Simulation summary

A neutral K vacancy in KCuTe (P-6m2) (24-atom cell, from the pure elements) was studied in DFT (PBEsol) (remark: doubtful), where its defect formation enthalpy ΔH_f equals 1.81 eV. The neutral tellurium vacancy (site 2 of 5) in trigonal Zn4Hg2SeTe5 (P3m1) (48-site supercell, all Δμ = 0 relative to the elemental phases) was studied in AM05 (remark: doubtful: it includes the strain energy of another functional's geometry), where its defect formation enthalpy ΔH_f equals 1.66 eV.